Calculated properties

crystal & space group & system & theory & net moment change per monovacancy (ΔM_vac) [Bohr magnetons] \\
\hline
3R-MoSeS & R3m & neutral Mo vacancy & r2SCAN+rVV10 & 0.00 \\
K2CaOsO6 & Fm-3m & neutral missing O atom & r2SCAN+U & 1.95 \\